PBE gives Co4Hf4Si7 [I4/mmm] (+2% biaxial strain in the (001) plane) a lattice parameter along the a axis of 13.11 Å, a c of 4.998 Å, a theoretical density of 8.860 g cm⁻³, an average distance from each atom to its closest neighbor of 2.504 Å, a distance from silicon to the closest atom in its first coordination shell of 2.388 Å and a longest Si bond length in the first coordination shell of 2.868 Å. As measured, unstrained Co4Hf4Si7 (Co4Zr4Ge7 type, I4/mmm) has a = 12.73, c = 5.02 Å.

PBE predicts that SnSi5C6 [Cm] has a lattice parameter along the a axis of 5.502 Å, a unit-cell parameter b of 9.538 Å, a c of 5.497 Å, a theoretical density of 4.043 g cm⁻³, an average distance from each atom to its closest neighbor of 1.911 Å and a cell angle beta (conventional cell) of 109.4 °.